Computed values

A substitutional Ta impurity at the Ti site in SrPbTi₂O₆ (P4mm, #99) (12.5% Ta-doped) was studied in GGA-PBE (remark: doubtful), where its net μ_spin per cell equals 0.097 μB and its highest spin magnetic moment among all atomic sites equals 0.016 μB.